Zr12HfMg3 (#123), neutral hafnium self-interstitial, simulation box of 32 atoms by DFT-r2SCAN => greatest distance moved by any host atom 1.256 Å
Ag2Au6Ge (#65), neutral silver antisite on the gold site (next to 2 Ag, 7 Au and 2 Ge), simulation box of 27 atoms by DFT-r2SCAN (remark: doubtful: the cells may differ in a second way, such as a distortion that only some of them made, so their differences needn't come from the stated change) => greatest distance moved by any host atom 0.227 Å
CaTi2Ir2 (I4/mmm), neutral Ir interstitial, 25-atom cell by DFT-r2SCAN => greatest distance moved by any host atom 0.495 Å
Mo2S3Te (#10), neutral hydrogen interstitial, simulation box of 24 atoms by r2SCAN+D3(BJ) => greatest distance moved by any host atom 0.053 Å
Ba2ScFeO6 (Fm-3m), neutral O interstitial, 40-atom cell by DFT-r2SCAN (remark: not the ground state) => greatest distance moved by any host atom 0.403 Å
Ge7SSe5Te (Cm), neutral Ge interstitial, 42-atom cell by DFT-PBEsol => greatest distance moved by any host atom 0.708 Å
Zn3Hg3Se4Te2 (#8), neutral zinc self-interstitial, simulation box of 36 atoms by DFT-HSE06 => greatest distance moved by any host atom 2.797 Å
RuTa15 (#221), neutral tantalum monovacancy (site 4 of 4), simulation box of 32 atoms by DFT-r2SCAN => greatest distance moved by any host atom 0.180 Å
Mg3Y2Si3N8 (Pm), neutral N vacancy (site 1 of 6), 32-atom cell by DFT-r2SCAN => greatest distance moved by any host atom 0.245 Å
Pd2YLa (#123), neutral hydrogen interstitial, simulation box of 32 atoms by DFT-r2SCAN => greatest distance moved by any host atom 0.105 Å
NiNbBaAs2 (#119), neutral nickel self-interstitial, simulation box of 25 atoms by DFT-r2SCAN => greatest distance moved by any host atom 1.098 Å
HgCd2S3 (#186), neutral hydrogen interstitial, simulation box of 36 atoms by DFT-r2SCAN => greatest distance moved by any host atom 0.706 Å
Ni8Ca (#139), neutral hydrogen interstitial, simulation box of 27 atoms by DFT-r2SCAN => greatest distance moved by any host atom 0.117 Å
PtRu6 (#12), neutral hydrogen interstitial, simulation box of 35 atoms by DFT-r2SCAN => greatest distance moved by any host atom 0.053 Å
CsLaCdTe3 (Cmcm), neutral Te vacancy (5-fold site), 36-atom cell by DFT-r2SCAN => greatest distance moved by any host atom 0.748 Å
Y8GeP3Te4 (R-3m), neutral Te interstitial, 32-atom cell by DFT-r2SCAN => greatest distance moved by any host atom 2.674 Å
Bi2CaO6 (#162), neutral oxygen monovacancy, simulation box of 27 atoms by DFT-r2SCAN => greatest distance moved by any host atom 0.433 Å
CuNa5O2Te (#123), neutral copper self-interstitial, simulation box of 36 atoms by DFT-r2SCAN => greatest distance moved by any host atom 0.138 Å
PtZrSe4 (#12), neutral lithium interstitial, simulation box of 36 atoms by r2SCAN+D3(BJ) => greatest distance moved by any host atom 0.095 Å
Al3Ga8 (#12), neutral gallium self-interstitial, simulation box of 44 atoms by DFT-PBEsol => greatest distance moved by any host atom 1.474 Å
Zn5Hg2Te7 (#119), neutral tellurium self-interstitial, simulation box of 28 atoms by DFT-r2SCAN => greatest distance moved by any host atom 1.365 Å
HfTiN2 (R3m), neutral B interstitial, 28-atom cell by DFT-r2SCAN => greatest distance moved by any host atom 0.293 Å
TaWMo2N4 (C2), neutral N interstitial, 24-atom cell by DFT-r2SCAN => greatest distance moved by any host atom 0.666 Å
Cu2La2Mg (#127), neutral copper monovacancy, simulation box of 30 atoms by DFT-r2SCAN => greatest distance moved by any host atom 0.140 Å